Computed values

compound, space group, functional, formation energy per atom [eV/atom]
Fe2Al5Ge5, "Cmcm, No. 63", GGA-PBE, -0.02
ScPb2NbO6, "P4/mmm, No. 123", MACE-MPA-0 (machine-learned potential), -2.37
Ge3Sn, "P-3m1, No. 164", PET-OMat-S (machine-learned potential), 0.04
Fe2Zn2OF6, "Fd-3m, No. 227", PBE+U, -2.29
CdHgS2, "P-4m2, No. 115", PBEsol+D3(BJ), -0.47
ZnPbS2, "P4mm, No. 99", rev-vdW-DF2, -0.45
TaNbCN, "P3m1, No. 156", PET-OMat-S (machine-learned potential), -0.57
Mn3Ru3Ge2, "Amm2, No. 38", GGA-PBE, -0.03